FeRu [P4/mmm]
functional: PET-OMat-S (machine-learned potential)
volume per atom: 12.2 Å³/atom

C2Hf3N [Immm], (001) surface, 19.4 Å film
functional: DFT-PBE
workfunction: 3.69 eV

copper gallium selenide (CuGaSe2) [P3m1], Al-on-Ga substitution, 1 in 9
functional: PET-OMat-S (machine-learned potential)
substitutional energy: -0.53 eV

alpha-gallium(III) oxide [R-3c], (0001) surface, 9.0 Å film
functional: SevenNet-l3i5 (machine-learned potential)
E_surf: 0.85 J m-2

Mg3S5SeZn3 [P3m1], neutral vacant Se site, 48-atom cell
functional: PBE0
calculated maximum bandgap in the neighbourhood of the Fermi energy: 2.891 eV
calculated energy separation between the highest filled and lowest empty states: 2.891 eV

beta-Si3N4 [P63/m], (0001) surface, 7.3 Å film
functional: DFT-PBE
calculated smallest direct gap: 1.882 eV
measured: bulk Si3N4 (c (cubic), Fd-3m): band gap = 4.8 eV

AuO4Re [I4_1/a]
functional: DFT-PBEsol
volume per atom: 13.6 Å³/atom

YScSi3N4O3 [Cmm2]
functional: DFT-PBEsol
volume per atom: 11.3 Å³/atom